First-principles data

Q: What does r2SCAN give for θ-TaN in No. 187 (remark: not checked against measurements)?
A: The product ρλ of resistivity and mean free path (constant mean free path, along a) is 202 ×10⁻¹⁶ Ω m², the product ρλ of resistivity and mean free path (constant mean free path, along c) is 385 ×10⁻¹⁶ Ω m² and the product ρλ of resistivity and mean free path (constant mean free path, averaged over directions) is 240 ×10⁻¹⁶ Ω m².

Task: estimate the ωB97M-V//r2SCAN+rVV10 result for Ti(OiPr)4 adsorbed on bare AlN(10-10) (coverage 0.59 per nm², intact) (remark: not checked against measurements).
Answer: adsorption energy (negative if bound) -5.81 eV

Q: What does rev-vdW-DF2 give for the reaction NH2N* → NHN* + H* on Ru(10-15)?
A: The N-H distance in the transition state (breaking bond) is 1.41 Å, the magnitude of the transition state's imaginary frequency (rigid slab) is 1216 cm-1, the net Bader charge on the adsorbate in the transition state is -0.80 e and the zero-point correction to the forward barrier is -0.18 eV.

Q: What does r2SCAN give for scandium-doped ZrO2 in the polar Pca2_1 phase, Sc on 18.8% of cation sites with compensating V_O on 4.69% of O sites (stress-free, one quasi-random Zr26Sc6O61 cell) (remark: not checked against measurements; a more distorted form of the stress-free polar phase is lower)?
A: The lattice constant a is 5.225 Å, the lattice constant b is 5.067 Å and the lattice constant c is 5.121 Å.

Q: What does ωB97M-V//ωB97X-D3(BJ) give for WH2F⁻(g) → WHF(g) + H⁻(g) (remark: not checked against measurements)?
A: The dissociation energy at 0 K is 3.31 eV.

Task: estimate the r2SCAN-D4//ωB97X-D3(BJ) result for Ni(CO)3⁻ formation through loss of neutral CO in DEA to gaseous Ni(CO)4 (remark: not checked against measurements; the double hybrid and the other functionals disagree).
Answer: thermochemical threshold energy at 0 K -0.08 eV

Q: What does LAK on r2SCAN geometries give for a Ga atom (bonded to 4 O; 3.83 Å from the defect) at an O vacancy holding one H (charge -1; as H on metal; the missing O was bonded to 2 Ga and 2 Zn; nearest metals Zn at 1.3 Å, Zn at 1.6 Å, Ga at 2.3 Å, In at 2.8 Å and Ga at 3.2 Å) in amorphous phase of InGaZnO4 (3 K/ps quench) (remark: such values missed their lab check; a learned potential made the glass; it may ionize in a larger cell; metals trap two of the electrons, and in HSE06 such forms are almost never as stable as charge +1; the sign means little, as η is near 1)?
A: The quadrupole coupling C_Q of ⁷¹Ga is 18.0 MHz.

Q: What does transition-state theory on optB88-vdW//r2SCAN+rVV10 give for the reaction [C4H3N]H* + HfCp(NMe2)3 → [C4H3N]Hf(C5H5)(NMe2)2* + HNMe2 (HfCp(NMe2)3 = (cyclopentadienyl)tris(dimethylamido)hafnium) at a full inhibitor layer of pyrrole (bound by pyrrole → C4H4N* + ½ H2; 4.7 per nm²) on bare tungsten(110) (1.48 nm² cell, gas at 10 Pa) (remark: not checked against measurements; an unconfirmed saddle; with estimated vibrations)?
A: The log10 of the net rate per site in s⁻¹, ignoring competing reactions (150 °C) is -8.4, the log10 of the net rate per site in s⁻¹, ignoring competing reactions (250 °C) is -8.1 and the log10 of the net rate per site in s⁻¹, ignoring competing reactions (350 °C) is -7.9.

Task: estimate the r2SCAN+rVV10 result for Mo(C6H6)2 adsorbed on amorphous Si3N4 with 4.3 NH2 and 4.3 NH per nm² (coverage 0.86 per nm², intact) (remark: one small patch, and a learned potential made the glass; the surface is metastable, as it has a lower form).
Answer: net Bader charge on the adsorbate 0.01 e and vacuum level shift on adsorption 0.07 eV

Task: estimate the r2SCAN ΔSCF on r2SCAN+rVV10 geometries result for a surface Co atom (bonded to 9 Co, and to O of the adsorbate; 0.1 Å above the adsorbate-free surface's top heavy atom; one of 3 alike) beside intact adsorbed O2 on clean (0001) surface of cobalt (coverage 1.19 per nm²) (remark: its calibration, in a metal, may not carry over; at best metastable, as a reacted form is lower; about the mean of a spin-split line).
Answer: core-level Co 2p3/2 binding energy (from the Fermi level, calibrated to one measured line) 778.39 eV

Task: estimate the rev-vdW-DF2 result for *TaCl5 + *SiH3 → *TaCl4 + *SiH3Cl on Si-terminated TaSi2(10-12) (remark: this method puts whole depositions too far uphill).
Answer: reaction energy (each species adsorbed separately) 0.10 eV

Task: estimate the scalar-relativistic PBE0 result for the isolated neutral Cl–Tl diatomic system (lowest electronic state found, relative to the separate atoms) (remark: not checked against measurements).
Answer: interaction energy (0.7 Å apart) 659.7 eV, interaction energy (0.8 Å apart) 397.9 eV and interaction energy (0.9 Å apart) 246.1 eV

Task: estimate the HSE06 result for self-trapped holes (a peroxide at charge +2) in amorphous Ga-Zn oxide (Ga:Zn = 5:1) (on atoms within a few Å of an O site at the top of the valence band, originally bonded to Ga at 1.86 Å, Zn at 1.96 Å, Zn at 1.97 Å, Ga at 2.14 Å) (remark: a learned potential made the glass; not checked against measurements, and a related check on crystals missed; a single hole may be bound too weakly; one site in one model).
Answer: effective correlation energy U -0.28 eV

Task: estimate the rev-vdW-DF2 result for an ordered monolayer of the thiol C6HF5S (R-SH → RS* + H*, R = pentafluorophenyl, H* on a surface anion) on bare (-111)-oriented monoclinic HfO2 surface (3.44 molecules per nm², 3 per cell) (remark: this kind of calculation missed its lab check).
Answer: monolayer thickness (from the uncoated surface's top atom to the molecules', not counting H) 5.8 Å

Q: What does r2SCAN give for diffusion of the Pd(Rh)-V(Rh) complex in Rh (path: the lowest for long-range travel) (remark: a rival form or path lies close; the same calculation in PBEsol missed its lab check)?
A: The lowest principal value of the saddle's elastic dipole less the ground state's orientation average (positive if it expands the crystal) is -0.5 eV, the middle principal value of the saddle's elastic dipole less the ground state's orientation average (positive if it expands the crystal) is 2.8 eV and the highest principal value of the saddle's elastic dipole less the ground state's orientation average (positive if it expands the crystal) is 13.6 eV.

Q: What does HSE06-D3//r2SCAN+rVV10 give for AlMe2Cl adsorbed on fluorinated bixbyite In2O3(111), with 3.4 bridging F per nm² (coverage 0.56 per nm², reacted: split into AlC2H6 (on F and O) and Cl (on In), 1 Al-Cl bond opened) (remark: not checked against measurements; counts from the monomer, though the vapour can be largely dimers; other products may be lower)?
A: The reactive adsorption energy from the gas (negative if exothermic) is -2.75 eV.

Q: What does PBE0-D3(BJ) give for the gas-phase reaction BMe2(NHiPr) → BHMe2 + HN=CMe2 (remark: not checked against measurements)?
A: The reaction enthalpy at 298 K is 223.4 kJ/mol and the reaction entropy at 298 K and 1 bar is 184 J/(mol K).

Q: What does HSE06 give for an oxygen-on-arsenic substitution (O(As)) in GaAs (neutral, 1 unpaired electron, O relaxed off the site)?
A: The distance from O to Ga (the 3 nearest Ga among the neighbors of O and of its starting site) is 2.01 Å, the stretching force constant between O and Ga (the 3 nearest Ga among the neighbors of O and of its starting site) is 3.9 eV/Å², the distance from O to Ga (the 4th nearest Ga among the neighbors of O and of its starting site) is 3.03 Å and the stretching force constant between O and Ga (the 4th nearest Ga among the neighbors of O and of its starting site) is 0.3 eV/Å².

Q: What does rev-vdW-DF2 give for Al(C2H5)3* on Al-terminated RuAl(100) precovered with 14.9 Al*/nm² (1.07 nm² cell) (remark: this method missed its lab check on clean surfaces; an adsorbed state may be short-lived; the layer is metastable)?
A: The adsorption energy (negative if bound) is -1.22 eV and the change in adsorption energy from the clean surface (positive if weaker) is 0.47 eV.

Q: What does a mean-field microkinetic model on rev-vdW-DF2 (worse than guessing on published processes) give for thermal ALD of CuAl2 on Al-terminated θ-CuAl2(001) from [CuI]3, then AlI3, then H2 (doses: 10 Pa for 2 s then 100 Pa for 10 s then 100 Pa for 10 s, with 5 s purges) (remark: this model missed its lab check; growth from the precursor alone may be false; saturation is unsure, as dense layers rebuild the surface; by-products leave only because the model's crowding weakens their binding; unlimited, CVD-like growth from an endless supply of gas, off the film's composition)?
A: The net Al growth per cycle (200 °C) is 0.00 atoms/nm², the net Cu growth per cycle (200 °C) is 14 atoms/nm², the net Al growth per cycle (300 °C) is 0.00 atoms/nm², the net Cu growth per cycle (300 °C) is 550 atoms/nm², the net Al growth per cycle (400 °C) is 0.029 atoms/nm² and the net Cu growth per cycle (400 °C) is 7600 atoms/nm².

Task: estimate the ωB97M-V//ωB97X-D3(BJ) result for the process (CF3)2CHOH(g) + e⁻ → CF3CH(O)CF3⁺(g, rearranged) + H(g) + 2e⁻ (parent molecule: hexafluoroisopropanol).
Answer: thermochemical threshold energy at 0 K 12.72 eV

Task: estimate the ωB97M-V/SMD//B3LYP-D4 result for the intermediate in the aqueous cleavage of the Si-Si bond of Si(BH3⁻)(SiH3)(OH)-SiH3 (a cluster model of silicon with boron) by F⁻ (3 further explicit waters, etchant at 1 mol/L, direct path with no adduct; at this point: with the bond broken and a new group on the center) (remark: continuum solvation is poor at so high a charge).
Answer: intrinsic atomic orbital charge on the central Si 1.22 e, intrinsic atomic orbital charge on the leaving Si -0.27 e and Si-F Wiberg bond order (new bond) 0.57

Q: What does r2SCAN+rVV10 with HSE06 band edges + a hydrogenic model with r2SCAN's band mass give for interstitial Mg in rhombohedral Sb2Te3 in R-3m (in the growth that favours it most, with chemical potentials relative to the elements of -1.83 eV for Mg) (remark: an unsure finite-size correction; a lower state may be missing; not checked against measurements)?
A: The formation energy with Fermi level at valence band top (charge +1) is 1.23 eV and the formation energy with Fermi level at valence band top (charge 0) is 1.66 eV.

Q: What does B3LYP-D4/C-PCM with no outer waters give for [CdF2(H2O)4] in water (distorted octahedral, singlet)?
A: The shortest bond length from Cd to F is 2.138 Å, the longest bond length from Cd to F is 2.197 Å, the shortest bond length from Cd to water is 2.369 Å and the longest bond length from Cd to water is 2.550 Å.

Q: What does LAK + Boltzmann transport give for clean Al-terminated IrAl(100) surface (CsCl-type structure) (primitive surface cell) (remark: the same calculation in r2SCAN missed its lab check on pure metals)?
A: The diffuseness 1 - p of electron scattering (share of drift momentum lost, 0 if specular) is 0.002, the added resistivity times thickness per surface of a thick film is 0.08 μΩ cm nm, the diffuseness 1 - p of electron scattering (share of drift momentum lost, 0 if specular) (before relaxation) is 0.004 and the added resistivity times thickness per surface of a thick film (if it were fully diffuse) is 53.61 μΩ cm nm.

Task: estimate the r2SCAN+rVV10 result for a free-standing Hf0.5Zr0.5O2 slab (parent phase: polar orthorhombic Pca21, orientation: (010), cation layers: 6) (polar axis c, Hf and Zr in alternate planes, 2×1 cell, bare) (remark: not checked against measurements).
Answer: mean bond length in cation layer 1 (counted from the surface, mean of both faces) 2.062 Å, mean bond length in cation layer 2 (counted from the surface, mean of both faces) 2.133 Å and mean bond length in cation layer 3 (counted from the surface, mean of both faces) 2.138 Å

Task: estimate the PBEsol result for wurtzite Al0.67Sc0.33N with O on 6.25% of the anion sites and compensating vacancies on 2.08% of the cation sites (stress-free, one quasi-random Al31Sc16N45O3 cell).
Answer: static permittivity perpendicular to c (at fixed strain) 9.78 and static permittivity along c (at fixed strain) 13.59

Q: What does PBEsol with a finer k-mesh on r2SCAN+rVV10 geometries give for a shorted MIM capacitor with a wurtzite Al0.67Sc0.33N(0001) dielectric and Ir(111) electrodes (8 cation planes thick, ordered alloy with zigzag chains of the rarer cation, fcc Ir strained to fit the film, abrupt single-domain model) (remark: the same calculation in r2SCAN+rVV10 missed its lab check; includes any change in the interface's bonding)?
A: The change in the electron barrier on polarization switching (pointing away from the electrode minus toward it) is -0.43 eV.

Q: What does r2SCAN+rVV10 give for the reaction Sn (second layer) + Si (top layer) → Sn (top layer) + Si (second layer) (direct exchange between the top two layers; the two bonded atoms swap places directly, with no adatom or vacancy to help) on strained Si(001)-2x1:Cl (−1.5% in-plane, negative for compression) (2.29 nm² cell) (remark: not checked against measurements)?
A: The activation barrier is 2.80 eV, the reverse barrier is 2.85 eV and the overall barrier (largest rise from any state to a later one) is 2.80 eV.

Task: estimate the r2SCAN+rVV10 result for the etch step (*Si)2(*SiCl)Si• + SF6(g) → (*Si)2(*SiCl)SiF + SF5(g) (the dangling bond taking F from SF6) on Cl-Si(100) surface (2×1, 1 Cl on each dimer atom) (1.18 nm² cell).
Answer: length of the new Si-F bond in the product 1.60 Å

Task: estimate the r2SCAN+rVV10 result for a pseudomorphic Fe overlayer on V(110) (2 monolayers) (remark: the program warned about an electronic state; the slab's magnetism may be an artefact).
Answer: work function 4.64 eV, shortest distance from the first layer to substrate V 2.50 Å, Bader charge per atom of the first layer -0.26 e, magnitude of the top layer's Hirshfeld spin moment per atom 2.97 μB and top layer's d-band centre relative to the Fermi level -1.09 eV

Q: What does transition-state theory on rev-vdW-DF2//r2SCAN+rVV10 give for the reaction RuCp2 → C10H9Ru* + H* (by C-H scission, on the surface's metal atoms; RuCp2 = bis(cyclopentadienyl)ruthenium) at a full inhibitor layer of bis(dimethylamino)dimethylsilane (bound by SiMe2(NMe2)2 → SiC4H12N* + C2H6N*; 1.1 per nm²) on clean TiN(100) surface (1.78 nm² cell, gas at 10 Pa) (remark: not checked against measurements; with estimated vibrations)?
A: The log10 of the reverse rate constant in s⁻¹ (250 °C) is 4.0 and the log10 of the reaction probability per collision (250 °C) is -16.7.